DFT results

Calculations on NaLiV2O4 (No. 164) with GGA-PBE (remark: doubtful) yield a static dielectric constant of 14.2.